Computed values

formula & space group & case & functional & density of states N(E) averaged over approximately E$_{F}$ ± 0.2 eV [states/eV per atom] & E$_{strained}$ − E$_{unstrained}$ [meV atom⁻¹] & direction-averaged in-plane stress σ$_{ip}$ (positive for tension) [GPa] \\
\hline
FrPtF6 & R-3m & +2% biaxial strain in the (0001) plane, other dimensions held & HSE06 hybrid DFT & 0.667 & -0.495 & 0.151 \\